First-principles data

Formula & Symmetry & Case & Theory & Remark & Result \\
\hline
tetragonal MoAlZrN3(110) surface & I4mm & slab thickness = 4.3 Å & PBEsol & doubtful & N(E) within ~0.2 eV of EF 0.571 states/eV per atom \\
HfZr2Rh2NiAl3 & Amm2 & - & HSE06 & - & N(E) within ~0.2 eV of EF 0.383 states/eV per atom \\
rhombohedral ordered W0.625Mo0.375 & R32 & - & HSE06 & doubtful & N(E) within ~0.2 eV of EF 0.289 states/eV per atom \\
In2PAs & P4/mmm & (110) surface, 8.3 Å film & PBEsol+D3(BJ) & - & N(E) within ~0.2 eV of EF 0.719 states/eV per atom \\
monoclinic AuFeLa3 & C2/m & - & HISS & - & N(E) within ~0.2 eV of EF 0.651 states/eV per atom; spin polarisation of the electronic states near the Fermi level -3.06 %; largest single-site spin moment (m_max) 2.854 Bohr magnetons \\
AuPd2InSn2 & - & (10-10) film, about 12 Å thick (on the ordered crystal's own axes), with Pb for the outermost Sn & HSE06 & doubtful: the cells may differ in a second way, such as a distortion that only some of them made, so their differences needn't come from the stated change & N(E) within ~0.2 eV of EF 0.260 states/eV per atom \\
cubic Sc6Si2C(111) surface & Fm-3m & slab thickness = 20.0 Å & HSE12s & - & N(E) within ~0.2 eV of EF 0.807 states/eV per atom \\
PdNb & - & (101)-cut slab, ~9 Å thick ({111} of the parent cubic lattice), outermost Nb replaced by Cd & PBEsol & - & N(E) within ~0.2 eV of EF 0.755 states/eV per atom \\
cubic GaRhFeRu(110) surface & F-43m & slab thickness = 8.4 Å & PBEsol & - & N(E) within ~0.2 eV of EF 0.919 states/eV per atom; spin polarisation of the electronic states near the Fermi level 21.56 %; largest single-site spin moment (m_max) 3.020 Bohr magnetons \\
orthorhombic Ga3Mn2Ti(100) surface & Cmmm & slab thickness = 5.7 Å & PBEsol & doubtful & N(E) within ~0.2 eV of EF 0.731 states/eV per atom; spin polarisation of the electronic states near the Fermi level -13.94 %; largest single-site spin moment (m_max) 3.135 Bohr magnetons \\
hexagonal Ni3Sc2Si(10-10) surface & P6_3/mmc & slab thickness = 12.8 Å & HSE06 & - & N(E) within ~0.2 eV of EF 0.468 states/eV per atom \\
orthorhombic Ni3Fe2Mn(010) surface & Amm2 & slab thickness = 6.9 Å & LDA & - & N(E) within ~0.2 eV of EF 1.323 states/eV per atom; spin polarisation of the electronic states near the Fermi level -25.97 %; largest single-site spin moment (m_max) 3.816 Bohr magnetons \\
ScPtIn2 & Cmcm & (001) surface, 3.8 Å film & r2SCAN & - & N(E) within ~0.2 eV of EF 1.402 states/eV per atom \\
NbMoSi & P-62m & (10-10) surface, 6.0 Å film & r2SCAN & - & N(E) within ~0.2 eV of EF 0.640 states/eV per atom \\
tetragonal CoIrGe2(110) surface & P4/mmm & slab thickness = 6.2 Å & r2SCAN & - & N(E) within ~0.2 eV of EF 0.482 states/eV per atom; spin polarisation of the electronic states near the Fermi level -17.71 %; largest single-site spin moment (m_max) 1.221 Bohr magnetons \\
TiMoSe4 & Cm & sheet, 1 layer & LDA & - & N(E) within ~0.2 eV of EF 0.568 states/eV per atom \\